substitutional N on an O site near the amorphous Al₂O₃/amorphous InGaZn₄O₇ interface, distance to interface 1 = 6.4 Å, in a-InGaZn₄O₇, nearest neighbors 1 × Ga, 1 × In, 2 × Zn; hybrid DFT (HSE06) (remark: one site in one model; a metastable level; includes a wider rearrangement of the stack; not converged with the cell's size; this method missed its lab check; includes rebonding); ΔQ (+4/+3) 19.0 amu^½ Å
rutile SnO₂, Ir_Sn, total magnetization (μB): 1 for q = +2, 2 for q = +1; hybrid DFT (HSE06); ΔQ (+2/+1) 1.46 amu^½ Å; largest single-atom relaxation between charge states +2 and +1 0.07 Å
rutile GeO2 [P42/mnm], Zn on Ge's site, net spin 1 μB at charge -1 and 0 μB at charge -2; HISS; ΔQ (-1/-2) 1.00 amu^½ Å; largest single-atom relaxation between charge states -1 and -2 0.07 Å
alpha-GaN, Fe_Ga–Nᵢ center, total magnetization (μB): 4 for q = +2, 3 for q = +1; DFT (r2SCAN) (remark: the spin is unsure; may be a broken-symmetry spin state; one charge would lose its carrier to a band); ΔQ (+2/+1) 2.11 amu^½ Å; largest single-atom relaxation between charge states +2 and +1 0.18 Å
an As vacancy near the interface of pseudomorphic In0.5Ga0.5As on InP(001), 6.6 Å into the In0.5Ga0.5As from interface 1, at a site bonded to 2 Ga + 2 In; hybrid DFT (HSE06) (remark: one site in one model; one charge is only metastable; this method missed its lab check; includes rebonding); ΔQ (+3/+1) 18.2 amu^½ Å
beta-Ga2O3 [C2/m], Br on O's site, on the O site with 3 Ga neighbours at a mean 1.91 Å, net spin 1 μB at charge +2 and 0 μB at charge +1; DD-r2SCAN (remark: one charge is never the lowest (negative U)); ΔQ (+2/+1) 3.18 amu^½ Å; largest single-atom relaxation between charge states +2 and +1 0.21 Å
zinc-blende GaAs [F-43m], Pd_Ga, total magnetization (μB): 3 for q = 0, 2 for q = -1; DD-r2SCAN (remark: the spin is unsure); ΔQ (0/-1) 2.65 amu^½ Å; largest single-atom relaxation between charge states 0 and -1 0.09 Å
4H-SiC [P6₃mc], P_C–Cᵢ center, k-type C site, M = 1 μB (q = +2), M = 0 μB (q = +1), metastable structure at q = +1; DFT (r2SCAN) (remark: the pair isn't bound at some charges); ΔQ (+2/+1) 1.51 amu^½ Å; largest single-atom relaxation between charge states +2 and +1 0.34 Å
α-Al2O3 [R-3c], C on O's site next to interstitial H, net spin 1 μB at charge 0 and 0 μB at charge -1; DD-r2SCAN; ΔQ (0/-1) 1.62 amu^½ Å; largest single-atom relaxation between charge states 0 and -1 0.58 Å
bixbyite In2O3 [Ia-3], N on O's site next to interstitial H, net spin 1 μB at charge +1 and 0 μB at charge 0, in a metastable form at charge 0; DD-r2SCAN (remark: one charge is never the lowest (negative U)); ΔQ (+1/0) 2.86 amu^½ Å; largest single-atom relaxation between charge states +1 and 0 0.25 Å
near-interface H interstitial in Si₄O₅N₂/Si(001), 1.3 Å on the Si side of interface 1, coordinated by 1 N at charge +1 and by 1 Si at charge -1; hybrid DFT (HSE06) (remark: one site in one model; a metastable level; its rebonding leaves an atom further out short of a bond; this method missed its lab check; includes rebonding); ΔQ (0/-1) 8.7 amu^½ Å
cubic BAs, Hᵢ, net spin moment: 1 μB for charge 0, 0 μB for charge -1, metastable defect configuration for charge -1; HISS; ΔQ (0/-1) 1.94 amu^½ Å; largest single-atom relaxation between charge states 0 and -1 0.22 Å
zinc-blende SiGe [F-43m], Sb_Si–Vac_Si center, ordered compound, not a random alloy, M_tot(q = +1) = 0 μB, M_tot(q = 0) = 1 μB; DFT (r2SCAN) (remark: the same atoms are lower as another defect; the spin is unsure); ΔQ (+1/0) 1.89 amu^½ Å; largest single-atom relaxation between charge states +1 and 0 0.09 Å
interstitial H near the orthorhombic Hf₀.₅Zr₀.₅O₂(100)/amorphous SiO₂ interface, 2.3 Å from interface 1 on the orthorhombic Hf₀.₅Zr₀.₅O₂ side, q = +1: bonded to 1 O, q = -1: bonded to 1 Si; hybrid DFT (HSE06) (remark: one site in one model; a metastable level; the H stays a proton, with its electrons on the stack's own atoms; its depth differs with its charge; this method missed its lab check; includes rebonding); ΔQ (0/-1) 9.5 amu^½ Å
β-Si₃N₄ [P6₃/m], B_Si–C_Si center, total magnetization (μB): 0 for q = -1, 1 for q = -2; DFT (r2SCAN) (remark: the pair isn't bound at some charges); ΔQ (-1/-2) 3.19 amu^½ Å; largest single-atom relaxation between charge states -1 and -2 0.44 Å
diamond-cubic Ge, Vac_Ge–Oᵢ center, total magnetization (μB): 0 for q = 0, 1 for q = -1; HISS; ΔQ (0/-1) 2.75 amu^½ Å; largest single-atom relaxation between charge states 0 and -1 0.13 Å
Hf on Si's site near the interface of monoclinic HfO2(001) on amorphous SiO2, layer: amorphous SiO₂, distance from interface 2: 2.6 Å, bonded atoms: 4 O; hybrid DFT (HSE06) (remark: one site in one model; includes a wider rearrangement of the stack; involves a charge at which the stack's own anions bond to each other; its depth differs with its charge; this method missed its lab check; includes rebonding); ΔQ (+2/0) 29.1 amu^½ Å
zincite (ZnO), Sn_Zn–Hᵢ center, net spin moment: 0 μB for charge +3, 1 μB for charge +2, metastable defect configuration for charge +3; HISS (remark: one charge is never the lowest (negative U); the pair isn't bound at some charges); ΔQ (+3/+2) 6.59 amu^½ Å; largest single-atom relaxation between charge states +3 and +2 1.41 Å
monoclinic HfO2 [P21/c], Ba on Hf's site next to a vacancy of O, on the O site with 3 Hf neighbours at a mean 2.08 Å, net spin 0 μB at charge +2 and 1 μB at charge +1; HISS (remark: one charge is never the lowest (negative U)); ΔQ (+2/+1) 5.50 amu^½ Å; largest single-atom relaxation between charge states +2 and +1 0.82 Å
monoclinic ZrO2 [P21/c], Ag on Zr's site, net spin 1 μB at charge -2 and 0 μB at charge -3; DD-r2SCAN; ΔQ (-2/-3) 4.64 amu^½ Å; largest single-atom relaxation between charge states -2 and -3 0.41 Å
near-interface C vacancy, SiO₂ on the polar faces of 4H SiC, model no. 3, 3.2 Å into 4H-SiC from interface 2 (C face, (000-1), 4H-SiC/SiO₂), site bonded to 4 Si; hybrid DFT (HSE06) (remark: one site in one model; includes a wider rearrangement of the stack; involves a charge that breaks a bond of the interface's own; this method missed its lab check; includes rebonding); ΔQ (+2/0) 11.8 amu^½ Å
zinc-blende InP [F-43m], Sb on In's site, net spin 1 μB at charge +1 and 0 μB at charge 0; hybrid DFT (HSE06); ΔQ (+1/0) 1.83 amu^½ Å; largest single-atom relaxation between charge states +1 and 0 0.10 Å
C [Fd-3m], W on C's site, net spin 0 μB at charge +2 and 1 μB at charge +1; hybrid DFT (HSE06); ΔQ (+2/+1) 7.16 amu^½ Å; largest single-atom relaxation between charge states +2 and +1 0.50 Å
zinc-blende GaP [F-43m], P on Ga's site, net spin 0 μB at charge +2 and 1 μB at charge +1; hybrid DFT (HSE06); ΔQ (+2/+1) 2.74 amu^½ Å; largest single-atom relaxation between charge states +2 and +1 0.26 Å